First-principles data

According to r2SCAN+rVV10//rev-vdW-DF2, the reaction Ru(cymene)(tmm)* → Ru(tmm)* + cymene* on Ru(0001) precovered with 5.0 H per nm² (1.59 nm² cell, cymene: p-cymene, tmm: trimethylenemethane) (remark: the same calculation in rev-vdW-DF2 missed its lab check on clean surfaces' barriers; the search may have missed a lower arrangement of the layer; the saddle is mainly another motion than the bond's breaking; the clean surface's value is doubtful) has a change in transition-state energy from the clean surface, with both energies relative to the gas of 0.20 eV.
According to DFT-HSE06, an O atom (bonded to 1 Al at 1.76 Å and 2 Zr at 2.04 to 2.24 Å; 2.0 Å from the defect's centre; 0.6 Å into the amorphous Al2O3 from the interface) at an O vacancy (charge +2; 2.0 Å into the amorphous Al2O3 from the interface) in a stack of non-crystalline ZrO2 layer over a non-crystalline Al2O3 underlayer (remark: one small model of the interface; includes a wider rearrangement of the stack) has a ground-state IAO charge of O of -0.83 e.
At the DD-RSH-CAM level, As-site B in ordered AlSb0.75As0.25 (#215) (ordered alloy) (remark: not converged with the cell's size; spin-orbit coupling matters here, and is left out; may be too deep) shows an acceptor ionization energy (0/-) of 0.24 eV and a (0/-) CTL below the CBM of 1.23 eV.
According to DFT-HSE06, Li on Ga's site next to Zn on Ga's site in wurtzite GaN (P63mc) (net spin 1 μB at charge 0 and 2 μB at charge -1, in a metastable form at charge -1) (remark: such energies were too low in their lab check) has a vertical optical ionization energy, electron to the conduction band, initial charge state -1 of 1.38 eV and a vertical luminescence energy for valence-band hole capture, initial defect charge -1 of 1.83 eV.
At the DD-PBE0 on HSE06 geometries level, F on O's site next to Zr on Y's site in cubic Y2O3 (Ia-3) (charge -1, spin 1/2, on the Y site with 6 O at a mean 2.28 Å, about C1 symmetry, nucleus: F with 3 Y at 2.27 to 2.38 Å, part of the defect, 2.31 Å from the atom with the most spin) shows an a_iso(¹⁹F) of 10.6 MHz, an anisotropic ¹⁹F hyperfine constant b (A∥ = a + 2b) of 1.98 MHz and a N↑ − N↓ in the atom's Voronoi cell of 0.004 electrons.
According to optB88-vdW//rev-vdW-DF2, the reaction Co(EtCp)2* → Co(EtCp)* + (EtCp)* on Si-terminated CoSi2(111) precovered with 4.7 I per nm² (1.49 nm² cell) (remark: the same calculation in rev-vdW-DF2 missed its lab check on clean surfaces' barriers; DFT didn't follow the whole path) has an apparent activation energy relative to the gas-phase reactant of 0.59 eV.
At the DFT (LDA) level, monoclinic (P21/c) HfO2 with Lu on 6.25% of the cation sites and compensating vacancies on 1.56% of the O sites (clamped to the polar phase's (111) plane at -2% biaxial strain, in its own lowest orientation, one quasi-random Hf30Lu2O63 cell) (remark: not checked against measurements; the monoclinic phase is strongly distorted) shows an energy relative to the polar orthorhombic Pca2_1 film of 20.9 meV per formula unit.
At the r2SCAN on HSE06 geometries level, Ga on Zr's site next to a vacancy of O in monoclinic ZrO2 (P21/c) (charge -2, spin 1/2, on the O site with 3 Zr at a mean 2.09 Å, about C1 symmetry, nucleus: Zr with 6 O at 2.11 to 2.26 Å, with the most spin) (remark: hardly checked against measurements for such a metal; the orbital term is left out, and may be large; the isotropic part lacks core polarization; in a test radical the isotropic part was over 25% off the all-electron value) shows a Zr-91 spin-dipolar hyperfine constant A_dip (A∥ = A_iso + 2A_dip) of 10.4 MHz.